{"formula": "Ge3Si5C5Sn3", "sg": "Pm", "xc": "MACE-MPA-0 (machine-learned potential)", "Voigt–Reuss–Hill shear modulus [GPa]": 39.37, "aggregate Young's modulus Y (VRH) [GPa]": 105.0, "Poisson's ratio (Voigt–Reuss–Hill average)": 0.333, "empirical Vickers hardness estimate [GPa]": 5.945}
{"formula": "Al3Ga2InPN5", "sg": "Cm", "xc": "PET-MAD-S 1.6 (machine-learned potential)", "Voigt–Reuss–Hill shear modulus [GPa]": 86.23, "aggregate Young's modulus Y (VRH) [GPa]": 218.6, "highest Γ-point phonon frequency of the simulation cell [cm^-1]": 772.2, "E_mix (ref. InGa2Al3P6 and InGa2Al3N6, both P1) [meV per atom]": 204.7, "Poisson's ratio (Voigt–Reuss–Hill average)": 0.267, "empirical Vickers hardness estimate [GPa]": 13.02}
{"formula": "GaAl3As4", "sg": "P-43m", "xc": "GFN1-xTB (tight binding)", "Voigt–Reuss–Hill shear modulus [GPa]": 28.25, "aggregate Young's modulus Y (VRH) [GPa]": 73.98, "E_mix (ref. AlAs and GaAs, both F-43m) [meV per atom]": -22.49, "Poisson's ratio (Voigt–Reuss–Hill average)": 0.309, "empirical Vickers hardness estimate [GPa]": 4.266, "longitudinal sound velocity v_l (polycrystalline) [km/s]": 4.931}
{"formula": "Ga4AsP3", "sg": "P-43m", "xc": "DFT (PBEsol)", "Voigt–Reuss–Hill shear modulus [GPa]": 50.65, "aggregate Young's modulus Y (VRH) [GPa]": 125.8, "E_mix (ref. GaAs and GaP, both F-43m) [meV per atom]": 6.380, "Poisson's ratio (Voigt–Reuss–Hill average)": 0.242, "empirical Vickers hardness estimate [GPa]": 7.648, "longitudinal sound velocity v_l (polycrystalline) [km/s]": 5.761}
{"formula": "MnCuZn2", "sg": "P4/mmm", "xc": "SevenNet-l3i5 (machine-learned potential)", "Voigt–Reuss–Hill shear modulus [GPa]": 32.36, "aggregate Young's modulus Y (VRH) [GPa]": 88.14, "elastic stiffness coefficient c11 [GPa]": 161.6, "elastic stiffness coefficient c12 [GPa]": 55.00, "elastic stiffness coefficient c13 [GPa]": 97.72, "elastic stiffness coefficient c33 [GPa]": 135.7}
{"formula": "Zn2Hg3SeTe4", "sg": "Cm", "xc": "Stillinger-Weber (force field)", "Voigt–Reuss–Hill shear modulus [GPa]": 17.51, "aggregate Young's modulus Y (VRH) [GPa]": 46.96, "Poisson's ratio (Voigt–Reuss–Hill average)": 0.341, "longitudinal sound velocity v_l (polycrystalline) [km/s]": 3.163, "polycrystalline shear wave velocity [km/s]": 1.552, "Debye characteristic temperature from elastic data [K]": 166.6}
{"formula": "SnSi2Ge3", "sg": "I-4m2", "xc": "SevenNet-0 (machine-learned potential)", "Voigt–Reuss–Hill shear modulus [GPa]": 18.91, "aggregate Young's modulus Y (VRH) [GPa]": 51.13, "elastic stiffness coefficient c11 [GPa]": 83.46, "elastic stiffness coefficient c12 [GPa]": 42.28, "elastic stiffness coefficient c13 [GPa]": 45.53, "elastic stiffness coefficient c33 [GPa]": 84.03}
{"formula": "GaCrS2Br2", "sg": "Pmm2", "xc": "rev-vdW-DF2", "Voigt–Reuss–Hill shear modulus [GPa]": 22.00, "aggregate Young's modulus Y (VRH) [GPa]": 52.75, "maximum atom-resolved spin moment [Bohr magnetons]": 2.840, "Poisson's ratio (Voigt–Reuss–Hill average)": 0.199}
{"formula": "rock-salt CsBr", "sg": "Fm-3m", "xc": "DFT (PBEsol)", "Voigt–Reuss–Hill shear modulus [GPa]": 5.71, "aggregate Young's modulus Y (VRH) [GPa]": 14.88, "elastic stiffness coefficient c11 [GPa]": 30.03, "elastic stiffness coefficient c12 [GPa]": 3.86, "elastic stiffness coefficient c44 [GPa]": 3.02, "Poisson's ratio (Voigt–Reuss–Hill average)": 0.303, "lab value": "CsBr (CsCl structure, Pm-3m): shear modulus 8.85 GPa (polycrystal, 298 K, Voigt-Reuss-Hill average of single-crystal constants, from single-crystal elastic constants); CsBr (Pm-3m): Young's modulus 22.2 GPa (polycrystal, 300 K, Hill average computed from single-crystal elastic constants), Poisson's ratio 0.263 (298 K, adiabatic, Hill average of single-crystal elastic constants, ultrasonic)"}
{"formula": "Ca4SeS3O12", "sg": "Pm", "xc": "MACE-MPA-0 (machine-learned potential)", "Voigt–Reuss–Hill shear modulus [GPa]": 27.17, "aggregate Young's modulus Y (VRH) [GPa]": 71.15, "highest Γ-point phonon frequency of the simulation cell [cm^-1]": 876.8, "E_mix (ref. CaSeO3 and CaSO3, both Pnma) [meV per atom]": 5.877, "Poisson's ratio (Voigt–Reuss–Hill average)": 0.309, "longitudinal sound velocity v_l (polycrystalline) [km/s]": 5.701}
{"formula": "CdGeN2", "sg": "P3m1", "xc": "PET-OMAD-S (machine-learned potential)", "Voigt–Reuss–Hill shear modulus [GPa]": 50.05, "aggregate Young's modulus Y (VRH) [GPa]": 132.7, "elastic stiffness coefficient c11 [GPa]": 174.0, "elastic stiffness coefficient c12 [GPa]": 83.41, "elastic stiffness coefficient c13 [GPa]": 87.93, "elastic stiffness coefficient c33 [GPa]": 315.1}
{"formula": "Pb3SnCs4Cl12", "sg": "Im-3m", "xc": "MACE-MPA-0 (machine-learned potential)", "Voigt–Reuss–Hill shear modulus [GPa]": 10.23, "aggregate Young's modulus Y (VRH) [GPa]": 26.63, "highest Γ-point phonon frequency of the simulation cell [cm^-1]": 264.1, "Poisson's ratio (Voigt–Reuss–Hill average)": 0.302, "longitudinal sound velocity v_l (polycrystalline) [km/s]": 3.096, "polycrystalline shear wave velocity [km/s]": 1.650}
{"formula": "GaScO3", "sg": "R3c", "xc": "MACE-MPA-0+D3(BJ) (machine-learned potential)", "Voigt–Reuss–Hill shear modulus [GPa]": 78.51, "aggregate Young's modulus Y (VRH) [GPa]": 205.4, "elastic stiffness coefficient c11 [GPa]": 319.5, "elastic stiffness coefficient c12 [GPa]": 160.0, "elastic stiffness coefficient c13 [GPa]": 109.8, "elastic stiffness coefficient c33 [GPa]": 242.2}
{"formula": "BaNa4S2I2", "sg": "P4/mmm", "xc": "DFT (PBEsol)", "Voigt–Reuss–Hill shear modulus [GPa]": 7.48, "aggregate Young's modulus Y (VRH) [GPa]": 19.97, "elastic stiffness coefficient c11 [GPa]": 33.89, "elastic stiffness coefficient c12 [GPa]": 20.25}
{"formula": "Zn2SiGeP4", "sg": "I-4", "xc": "MACE-MPA-0 (machine-learned potential)", "Voigt–Reuss–Hill shear modulus [GPa]": 39.48, "aggregate Young's modulus Y (VRH) [GPa]": 102.4, "highest Γ-point phonon frequency of the simulation cell [cm^-1]": 413.6, "E_mix (ref. ZnGeP2 and ZnSiP2, both I-42d) [meV per atom]": -4.195}
{"formula": "Fe2GeSi", "sg": "P21", "xc": "PET-OMat-S (machine-learned potential)", "Voigt–Reuss–Hill shear modulus [GPa]": 107.9, "aggregate Young's modulus Y (VRH) [GPa]": 268.7}
{"formula": "Al2Ga2InSb5", "sg": "R3m", "xc": "PET-OMAD-S (machine-learned potential)", "Voigt–Reuss–Hill shear modulus [GPa]": 25.28, "aggregate Young's modulus Y (VRH) [GPa]": 64.44, "elastic stiffness coefficient c11 [GPa]": 86.58, "elastic stiffness coefficient c12 [GPa]": 30.59, "elastic stiffness coefficient c13 [GPa]": 25.46, "elastic stiffness coefficient c33 [GPa]": 92.65}
{"formula": "Nb2GeSe", "sg": "Imm2", "xc": "PET-MAD-S 1.6 (machine-learned potential)", "Voigt–Reuss–Hill shear modulus [GPa]": 87.79, "aggregate Young's modulus Y (VRH) [GPa]": 220.5, "Poisson's ratio (Voigt–Reuss–Hill average)": 0.256, "longitudinal sound velocity v_l (polycrystalline) [km/s]": 5.809, "polycrystalline shear wave velocity [km/s]": 3.327, "Debye characteristic temperature from elastic data [K]": 422.6}
{"formula": "GaInCu2Se4", "sg": "I-42m", "xc": "DFT-LDA", "remark": "doubtful", "Voigt–Reuss–Hill shear modulus [GPa]": 27.13, "aggregate Young's modulus Y (VRH) [GPa]": 72.37, "Poisson's ratio (Voigt–Reuss–Hill average)": 0.334, "longitudinal sound velocity v_l (polycrystalline) [km/s]": 4.316, "polycrystalline shear wave velocity [km/s]": 2.157, "Debye characteristic temperature from elastic data [K]": 255.8}
{"formula": "WMo2Ta3N6", "sg": "P3", "xc": "PET-OMat-S (machine-learned potential)", "Voigt–Reuss–Hill shear modulus [GPa]": 131.1, "aggregate Young's modulus Y (VRH) [GPa]": 347.0, "highest Γ-point phonon frequency of the simulation cell [cm^-1]": 666.4, "E_mix (ref. TaMoN2 and TaWN2, both P-6) [meV per atom]": -0.431}
{"formula": "SnZr2SrBa2O9", "sg": "Cmmm", "xc": "rigid-ion Morse (force field)", "Voigt–Reuss–Hill shear modulus [GPa]": 98.31, "aggregate Young's modulus Y (VRH) [GPa]": 247.5, "highest Γ-point phonon frequency of the simulation cell [cm^-1]": 858.9, "Poisson's ratio (Voigt–Reuss–Hill average)": 0.259, "longitudinal sound velocity v_l (polycrystalline) [km/s]": 6.969, "polycrystalline shear wave velocity [km/s]": 3.977}
{"formula": "BiY4Sb3", "sg": "Pm-3m", "xc": "MACE-MPA-0 (machine-learned potential)", "Voigt–Reuss–Hill shear modulus [GPa]": 34.14, "aggregate Young's modulus Y (VRH) [GPa]": 85.27, "highest Γ-point phonon frequency of the simulation cell [cm^-1]": 161.5, "E_mix (ref. YBi and YSb, both Fm-3m) [meV per atom]": 4.479, "Poisson's ratio (Voigt–Reuss–Hill average)": 0.249, "longitudinal sound velocity v_l (polycrystalline) [km/s]": 4.020}
{"formula": "CdMgO2", "sg": "P4/mmm", "xc": "rVV10", "Voigt–Reuss–Hill shear modulus [GPa]": 65.84, "aggregate Young's modulus Y (VRH) [GPa]": 170.4, "E_mix (ref. CdO and MgO, both Fm-3m) [meV per atom]": 156.7, "Poisson's ratio (Voigt–Reuss–Hill average)": 0.294, "longitudinal sound velocity v_l (polycrystalline) [km/s]": 6.247, "polycrystalline shear wave velocity [km/s]": 3.373}
{"formula": "Ga2AlAsSb2", "sg": "P3m1", "xc": "SevenNet-l3i5 (machine-learned potential)", "Voigt–Reuss–Hill shear modulus [GPa]": 20.08, "aggregate Young's modulus Y (VRH) [GPa]": 52.00, "elastic stiffness coefficient c11 [GPa]": 68.20, "elastic stiffness coefficient c12 [GPa]": 27.25, "elastic stiffness coefficient c13 [GPa]": 27.22, "elastic stiffness coefficient c33 [GPa]": 81.45}
{"formula": "HfSnC2", "sg": "Cm", "xc": "PET-MAD-S 1.6 (machine-learned potential)", "Voigt–Reuss–Hill shear modulus [GPa]": 56.69, "aggregate Young's modulus Y (VRH) [GPa]": 150.7, "highest Γ-point phonon frequency of the simulation cell [cm^-1]": 664.9, "Poisson's ratio (Voigt–Reuss–Hill average)": 0.329, "longitudinal sound velocity v_l (polycrystalline) [km/s]": 5.150, "polycrystalline shear wave velocity [km/s]": 2.599}
{"formula": "Ti3ZrHfN5", "sg": "Imm2", "xc": "PET-MAD-S 1.6 (machine-learned potential)", "Voigt–Reuss–Hill shear modulus [GPa]": 142.6, "aggregate Young's modulus Y (VRH) [GPa]": 356.0, "highest Γ-point phonon frequency of the simulation cell [cm^-1]": 559.2, "E_mix (ref. HfZr4N5 and HfTi4N5, both Immm) [meV per atom]": 31.09}
{"formula": "HfZrCl8", "sg": "P2", "xc": "SevenNet-l3i5+D3(BJ) (machine-learned potential)", "Voigt–Reuss–Hill shear modulus [GPa]": 7.34, "aggregate Young's modulus Y (VRH) [GPa]": 18.31, "highest Γ-point phonon frequency of the simulation cell [cm^-1]": 391.0, "E_mix (ref. HfCl4 and ZrCl4, both P2/c) [meV per atom]": 0.082}
{"formula": "GeSnSi2O8", "sg": "P2/m", "xc": "SevenNet-l3i5+D3(BJ) (machine-learned potential)", "Voigt–Reuss–Hill shear modulus [GPa]": 142.2, "aggregate Young's modulus Y (VRH) [GPa]": 355.7, "highest Γ-point phonon frequency of the simulation cell [cm^-1]": 910.1, "E_mix (ref. GeSi3O8 and GeSn3O8, both P2/m) [meV per atom]": 64.23}
{"formula": "La3SeS2", "sg": "Immm", "xc": "PET-OMAD-S (machine-learned potential)", "Voigt–Reuss–Hill shear modulus [GPa]": 20.87, "aggregate Young's modulus Y (VRH) [GPa]": 56.30, "highest Γ-point phonon frequency of the simulation cell [cm^-1]": 241.6, "E_mix (ref. LaS and LaSe, both Fm-3m) [meV per atom]": 2.640, "Poisson's ratio (Voigt–Reuss–Hill average)": 0.349, "longitudinal sound velocity v_l (polycrystalline) [km/s]": 3.846}
{"formula": "CsRbS3", "sg": "Cmc21", "xc": "SevenNet-l3i5 (machine-learned potential)", "Voigt–Reuss–Hill shear modulus [GPa]": 4.92, "aggregate Young's modulus Y (VRH) [GPa]": 12.81, "Poisson's ratio (Voigt–Reuss–Hill average)": 0.301, "longitudinal sound velocity v_l (polycrystalline) [km/s]": 2.389, "polycrystalline shear wave velocity [km/s]": 1.275, "Debye characteristic temperature from elastic data [K]": 130.3}
{"formula": "GaAl3Sb4", "sg": "P-43m", "xc": "PET-OMAD-S (machine-learned potential)", "Voigt–Reuss–Hill shear modulus [GPa]": 28.59, "aggregate Young's modulus Y (VRH) [GPa]": 71.34, "E_mix (ref. GaSb and AlSb, both F-43m) [meV per atom]": 2.940, "Poisson's ratio (Voigt–Reuss–Hill average)": 0.248, "empirical Vickers hardness estimate [GPa]": 4.317, "longitudinal sound velocity v_l (polycrystalline) [km/s]": 4.321}
{"formula": "Pb2SnSi", "sg": "P3m1", "xc": "PET-OMAD-S (machine-learned potential)", "Voigt–Reuss–Hill shear modulus [GPa]": 16.89, "aggregate Young's modulus Y (VRH) [GPa]": 44.16, "elastic stiffness coefficient c11 [GPa]": 60.21, "elastic stiffness coefficient c12 [GPa]": 29.93, "elastic stiffness coefficient c13 [GPa]": 21.64, "elastic stiffness coefficient c33 [GPa]": 77.80}